crystal; symmetry; theory; shear modulus G [GPa]; tensile modulus [GPa]
Li₂AgIn; F4̄3m, no. 216; r2SCAN; 21; 55